crystal & theory & magnetic moment [μB/atom] \\
\hline
rutile-type tungsten dioxide & DFT (r2SCAN) & 0.00 \\